DD-RSH-CAM gives interstitial W in wurtzite AlN [P63mc] (remark: further charges may be stable) an E$_{ZPL}$ (hole capture, initial charge +1) of 3.59 eV, a Franck–Condon shift for hole capture at charge +1 of 0.65 eV, a ⟨ħω⟩ (h⁺ capture, initial q = +1) of 89 meV, a classical nonradiative hole-trapping barrier (defect charge +1 before capture) of 3.32 eV, an E$_{em}$ (radiative h⁺ capture, initial charge +1) of 2.94 eV and a full width at half maximum of the emission band at 300 K for hole capture at charge +1 of 0.58 eV.
r2SCAN predicts that the (010) surface of La4Zr3O12 [P-1] (ending in O over ZrO) has a surface energy σ of 0.97 J/m².
r2SCAN with HSE06 band edges predicts that the oxygen vacancy (V$_\text{O}$) in double perovskite NaLaMgTeO$_6$ (site 2e at 0.81 0.25 0.99) (remark: further charges may be stable; By its imaginary polar vibration the perfect crystal would distort at 0 K, and these numbers are for the undistorted form) has an E$_{ZPL}$ (hole capture, initial charge 0) of 2.65 eV, a Franck–Condon shift for hole capture at charge 0 of 1.37 eV, a ⟨ħω⟩ (h⁺ capture, initial q = 0) of 53 meV, a lower-bound Huang-Rhys factor for capture of a hole by the defect with charge 0 of 25.6, a classical nonradiative hole-trapping barrier (defect charge 0 before capture) of 0.30 eV and an E$_{em}$ (radiative h⁺ capture, initial charge 0) of 1.29 eV.
r2SCAN gives the complex formed by substitutional beryllium on the gallium site and a gallium-on-antimony antisite defect (Be$_\text{Ga}$–Ga$_\text{Sb}$) in zincblende gallium(III) antimonide [F-43m] a minimum computed energy of the pair at 5.09 Å relative to the pair at its shortest separation (total charge -3) of -0.52 eV.